Computed values

## Rh2Au2Zn3 [R-3m, #166]
r2SCAN meta-GGA results
Fermi-level density of states g(EF) in the presence of SOC: 0.24 per eV per atom

## Sc4OsCl4 [C2/c, #15]
r2SCAN meta-GGA results
bulk modulus B: 54 GPa

## Zn4FeSe5 [Cm, #8]
r2SCAN meta-GGA results
heat of formation: -0.73 eV atom⁻¹

## NbRuZn4 [F-43m, #216]
r2SCAN meta-GGA results
per-atom electron population of the occupied Nb(4d) states: 4.8
occupied Nb 4d band center relative to the Fermi level: -2.59 eV
per-atom electron population of the occupied Ru(4d) states: 7.7
occupied Ru 4d band center relative to the Fermi level: -2.58 eV
per-atom electron population of the occupied Zn(3d) states: 9.9
occupied Zn 3d band center relative to the Fermi level: -8.11 eV

## gadolinium(III) telluride [Pnma, #62]
r2SCAN+rVV10 results
per-atom electron population of the occupied Gd(5d) states: 2.0
per-atom electron population of the occupied Gd(4f) states: 7.1
band center ε_4f − E_VBM of occupied Gd states: -5.57 eV
per-atom electron population of the occupied Te(5s) states: 1.7
band center ε_5s − E_VBM of occupied Te states: -10.84 eV
per-atom electron population of the occupied Te(5p) states: 4.5

## beryllium [P63/mmc, #194]
r2SCAN meta-GGA results
ρλ along the worst axis: 25.4 ×10⁻¹⁶ Ω m²

## Na2UTeO7 [Ama2, #40]
r2SCAN meta-GGA results
electric field gradient Vzz at U: 70.5 ×10²¹ V/m²
asymmetry parameter of the electric field gradient at U: 0.30
electric field gradient Vzz at Te: 23.4 ×10²¹ V/m²
asymmetry parameter of the electric field gradient at Te: 0.06

## ZrNiIrAl [F-43m]
r2SCAN meta-GGA results
average Bader volume per Zr atom: 12.1 Å³
average Bader volume per Ni atom: 14.7 Å³
average Bader volume per Ir atom: 26.5 Å³
average Bader volume per Al atom: 7.2 Å³

## Ta2PtSe6 [C2/m, #12]
r2SCAN+rVV10 results
average Bader volume per Pt atom: 20.6 Å³
average Bader volume per Ta atom: 13.0 Å³
average Bader volume per Se atom: 25.7 Å³

## MgRu2Ge2 [P4/mbm, #127]
r2SCAN meta-GGA results
density of states at the Fermi level: 0.35 per eV per atom

## Mg6RhGa2 [P-62m, #189]
r2SCAN meta-GGA results
V/N: 18.7 A^3/atom

## Hf5In2C3 [R-3m]
r2SCAN meta-GGA results
density of states at the Fermi level: 0.21 per eV per atom